amorphous InGaZnO4 (cooled at 270 K/ps), hydroxyl's H at interstitial H (charge -1; with two electrons trapped on metals) / DFT (r2SCAN) (remark: such values missed their lab check, which had only other elements; a learned potential made the glass; some sites may ionize in a larger cell; some sites aren't minima in HSE06; most sites include a lasting rearrangement of the glass; most sites are probably less stable than at charge +1) / ²H nuclear quadrupole coupling constant C_Q for H on O coordinated to 2 In and 1 Zn (mean absolute value, 5 sites): 0.233 MHz / ²H nuclear quadrupole coupling constant C_Q for H on O coordinated to 1 In and 1 Ga (mean absolute value, 3 sites): 0.284 MHz / size of the quadrupole coupling C_Q of ²H (mean over the 4 sites where its O is bonded to 1 In, 1 Ga and 1 Zn): 0.256 MHz / ²H nuclear quadrupole coupling constant C_Q for H on O coordinated to 1 In and 2 Zn (mean absolute value, 4 sites): 0.264 MHz